DFT results

Q: What does HSE06 hybrid DFT give for oxygen incorporated on the carbon sublattice in B4C (space group Cm) (substitutional site 2a, coordination number 4 with B ligands, mean bond length at the site 1.56 Å)?
A: The highest stable charge state is 2 e and the lowest stable net charge is 0.00 e.

Q: What does DD-RSH-CAM give for bismuth incorporated on the silicon sublattice in alpha-quartz O2Si (remark: a further charge may be stable; this method missed its lab check)?
A: The highest stable charge state is 1 e and the lowest stable net charge is -3 e.

Q: What does r²SCAN with HSE06 band edges give for hafnium incorporated on the aluminum sublattice in normal spinel Al2MgO4 (remark: a further charge may be stable; this method missed its lab check)?
A: The highest stable charge state is 1 e and the lowest stable net charge is 0.00 e.

Task: estimate the HSE06 hybrid DFT result for phosphorus incorporated on the hafnium sublattice in ferroelectric orthorhombic HfO2 (remark: this method missed its lab check).
Answer: highest stable charge state 1 e and lowest stable net charge -1 e

Q: What does r²SCAN with HSE06 band edges give for the sodium interstitial in rhombohedral AlLaO3 (remark: a lower state may be missing; a further charge may be stable)?
A: The highest stable charge state is 1 e and the lowest stable net charge is 0.00 e.

Q: What does r²SCAN with HSE06 band edges give for rhodium incorporated on the zinc sublattice in wurtzite OZn (remark: a charge may not be stable)?
A: The highest stable charge state is 3 e.

Task: estimate the DD-RSH-CAM result for interstitial As in alpha-Si3N4 (space group P31c) (remark: a lower state may be missing; a further charge may be stable; this method missed its lab check).
Answer: highest stable charge state 3 e

Q: What does r²SCAN+rVV10 with HSE06 band edges give for the chlorine interstitial in alpha-OSn (remark: a lower state may be missing; this method missed its lab check)?
A: The highest stable charge state is 1 e and the lowest stable net charge is 0.00 e.